Formula; Symmetry; System; Functional; Remark; Result
Co5NiTi; #123; -; r²SCAN; doubtful; total magnetic moment per atom 1.16 μB per atom
ZnRhMg; #6; -; PET-MAD-S 1.6 (machine-learned potential); doubtful; volume 14.8 Å3/atom
GaFe5; #12; under uniaxial strain of +2.4% in the [010] direction; r²SCAN; without LO-TO splitting; highest-frequency Γ mode without LO–TO splitting 316 cm-1
RbNaZnS2; C2/c; on the lattice of CsNaZnS2; DSH; -; calculated energy gap 4.32 eV